Computed values

Compound & Symmetry & System & Method & Remark & Excess energy over the bulk crystal (0 K, surplus atoms referred to Pd metal) [eV/atom] & Excess energy per nominal surface area (0 K, surplus atoms referred to Pd metal) [J/m²] \\
\hline
Pd2Al3 & P-3m1 & free-standing 0.82 nm diameter [0001] nanowire, 17 atoms per repeat, as Al10Pd7 & r²SCAN & not checked against measurements & 0.776 & 1.60 \\